Computed values

Crystal	Case	Theory	Remark	Segregation energy from a substitutional site in bulk Mo (negative if bound) (most stable site) [eV]
niobium at the Σ9 (221)[1-10] symmetric tilt grain boundary in bcc molybdenum	one solute per 0.89 nm² of boundary area	PBEsol	the same calculation in r2SCAN missed its lab check	-0.44